Computed values

Within r²SCAN, LaBiCu2S4 [P21] is found to have a mass density of 6.01 g cm⁻³ and an E_coh of 4.23 eV/atom.
Within r²SCAN, PrCuBi2 [No. 129] is found to have a mass density of 9.84 g cm⁻³, an E_compound − E_competing phases of 40 meV atom⁻¹ and a N(EF) of 0.34 per eV per atom.
Within r²SCAN, Li8O(BO3)2 [No. 2] is found to have a mass density of 2.03 g cm⁻³, an E_compound − E_competing phases of 70 meV atom⁻¹ and an E_coh of 4.91 eV/atom.
Within r²SCAN, NdAsO4 [No. 141] is found to have a mass density of 5.47 g cm⁻³ and an E_compound − E_competing phases of -183 meV atom⁻¹.
Rb3Lu2Cl9 [P-3m1] was studied in r²SCAN+rVV10, where its mass density equals 3.78 g cm⁻³, its E_compound − E_competing phases equals 18 meV atom⁻¹ and its E_coh equals 4.21 eV/atom.
Mg3Co4Ge4 [No. 71] (no spin) was studied in r²SCAN, where its mass density equals 6.25 g cm⁻³, its E_coh equals 3.65 eV/atom and its N(EF) equals 0.77 per eV per atom.
PtSCl [No. 12] was studied in r²SCAN+D4, where its mass density equals 6.54 g cm⁻³.
Mg5Ag [No. 189] (no spin) was studied in r²SCAN, where its mass density equals 3.04 g cm⁻³, its E_coh equals 1.95 eV/atom and its N(EF) equals 0.28 per eV per atom.
Tl7Fe2F11 [No. 38] was studied in r²SCAN+U, where its mass density equals 7.84 g cm⁻³ and its E_compound − E_competing phases equals 36 meV atom⁻¹.
In experiments on KAlH4 (Pnma), the density is 1.24 g/cm³. KAlH4 [No. 88] was studied in r²SCAN, where its mass density equals 1.29 g cm⁻³ and its E_coh equals 2.57 eV/atom.
Within r²SCAN, Mo3Te3I [No. 148] is found to have a mass density of 6.97 g cm⁻³, an E_compound − E_competing phases of -6 meV atom⁻¹, an E_coh of 3.90 eV/atom and a N(EF) of 0.41 per eV per atom.
Within GGA-PBE, Y2(CN2)3 [No. 12] is found to have a mass density of 3.46 g cm⁻³, an E_compound − E_competing phases of 23 meV atom⁻¹ and an E_coh of 6.56 eV/atom.
Within r²SCAN, ordered LiAlSe0.5S1.5 [No. 7] is found to have a mass density of 2.44 g cm⁻³, an E_compound − E_competing phases of 1 meV atom⁻¹ and an E_coh of 4.14 eV/atom.
Within r²SCAN+U, MoO2(SeO3) [P21/c] is found to have a mass density of 4.08 g cm⁻³.
Within GGA-PBE, Cs4NaGdTe4 [I-4] is found to have a mass density of 3.66 g cm⁻³, an E_compound − E_competing phases of 69 meV atom⁻¹ and an E_coh of 2.85 eV/atom.
As measured, Ca3GaAs3 (Pnma) has a density of 4.02 g/cm³ (orthorhombic, calculated from X-ray cell). Ca3GaAs3 [Pnma] was studied in r²SCAN+rVV10, where its mass density equals 4.06 g cm⁻³, its E_compound − E_competing phases equals -21 meV atom⁻¹ and its E_coh equals 3.90 eV/atom.
RbSbAs [No. 12] was studied in r²SCAN+rVV10, where its mass density equals 4.46 g cm⁻³, its E_compound − E_competing phases equals 17 meV atom⁻¹ and its E_coh equals 2.65 eV/atom.
Ti3Mo2As4 [No. 12] was studied in r²SCAN, where its mass density equals 6.67 g cm⁻³, its E_coh equals 4.75 eV/atom and its N(EF) equals 0.67 per eV per atom.
full-Heusler Sr2AuBi was studied in GGA-PBE, where its mass density equals 7.50 g cm⁻³, its E_compound − E_competing phases equals -23 meV atom⁻¹ and its E_coh equals 3.06 eV/atom.
Within r²SCAN+U, Mn2FeTiO6 [No. 1] is found to have a mass density of 4.87 g cm⁻³.
K2HfS3 [No. 70] was studied in r²SCAN, where its mass density equals 3.97 g cm⁻³, its E_compound − E_competing phases equals 30 meV atom⁻¹ and its E_coh equals 4.52 eV/atom.
Measurements on Cu2HgSnTe4 (I-42m) find a density of 6.7539 g/cm³ (tetragonal, calculated from lattice parameters, X-ray diffraction). Within r²SCAN, Cu2HgSnTe4 [I-42m] is found to have a mass density of 6.56 g cm⁻³, an E_compound − E_competing phases of 0 meV atom⁻¹, an E_coh of 2.76 eV/atom and a N(EF) of 0.028 per eV per atom.
Within r²SCAN, Hf3WOs4 [I4/mmm] is found to have a mass density of 18.64 g cm⁻³, an E_compound − E_competing phases of 176 meV atom⁻¹, an E_coh of 7.85 eV/atom and a N(EF) of 0.73 per eV per atom.
Within r²SCAN, NaRhAs [No. 63] is found to have a mass density of 5.92 g cm⁻³, an E_compound − E_competing phases of 109 meV atom⁻¹, an E_coh of 3.61 eV/atom and a N(EF) of 0.50 per eV per atom.